Simulation summary

- Mg₆MnO₈V [P4/mmm, #123], at a temperature of 300 K: r2SCAN+U median mean free path of heat-carrying phonons 130 nm, median group velocity vg of the heat carriers 5.3 km/s, thermal-conductivity-weighted median phonon lifetime 24 ps
- HP-VPP, at a temperature of 300 K: r2SCAN+U median mean free path of heat-carrying phonons 60 nm, median group velocity vg of the heat carriers 3.7 km/s, thermal-conductivity-weighted median phonon lifetime 13 ps